Simulation summary

Q: What does DFT-r2SCAN give for Yb(NO2)2Cl (Pc, #7)?
A: The average volume per atom is 18 Å³/atom.

Q: What does DFT-r2SCAN give for LiTbNiSb2 (P4/nmm, #129) (remark: 4f moments left out)?
A: The magnetic moment per atom is 0.0 μB per atom.

Q: What does r2SCAN+rVV10 give for CsAuUTe3 (Cmcm, #63) (remark: the magnetic order is undecided)?
A: The largest atomic magnetic moment is 2.23 μB, the magnetization is 0.00 T and the lowest energy among non-FM spin configurations, referenced to FM is -1 meV per magnetic atom.

Q: What does r2SCAN+rVV10 give for Sr2HgPb (Fm-3m, #225)?
A: The bulk modulus B0 is 34 GPa.